First-principles data

Q: What does HSE06-D3(BJ)//r2SCAN+rVV10 give for the etch step (*O)2SiF(OH) + HF(g) + NH3(g) → (*O)2SiF2 + H2O(g) + NH3(g) (HF replacing OH, with NH3 as the proton's relay) on amorphous SiO2 with 4.1 OH per nm² (at a site where one Si atom starts bonded to F at 1.59, O at 1.59, O at 1.61, O at 1.63 Å, 1.45 nm² cell) (remark: not checked against measurements; a proton is already shared or passed in the adsorbed state; one patch of a glass that a learned potential made; one site of one small amorphous model; the reference surface relaxed to a lower form; the surface is metastable, as it has a lower form)?
A: The joint adsorption energy of both molecules prior to reaction, with negative values for bound states is -1.48 eV.